Compound	Symmetry	Theory	Bulk modulus [GPa]
Al2 In1 N4 Sc1	P-4m2, tetragonal	DFT (PBEsol)	168
Hf5 W1	P4/mmm, tetragonal	HSE06 hybrid DFT	111
Al2 Ga2 In1 P5	Imm2, orthorhombic	PET-OMAD-S (machine-learned potential)	77
CuAgCdSnS2Se2	P1	DFT (PBEsol)	63
Mg3ZrCu4	Im-3m	DFT (PBEsol)	89
As1 B1 Ga1 N1	Pmc2₁, orthorhombic	PET-OMat-S (machine-learned potential)	129
Cd1 In5	P4/mmm, tetragonal	DFT (PBEsol)	46
N4 O2 Ti3 Zr1	Cm, monoclinic	MACE-MPA-0 (machine-learned potential)	138
TaNb2Mo3	Cmmm	PET-OMat-S (machine-learned potential)	214
K1 Rb1 Te5	Cm, monoclinic	r2SCAN meta-GGA	16
Ag1 Al1 Ga2 Gd1	I-4m2, tetragonal	HSE06 hybrid DFT	85
Bi1 Li2 Sc1 Te4	P2/m, monoclinic	PET-MAD-S 1.6 (machine-learned potential)	32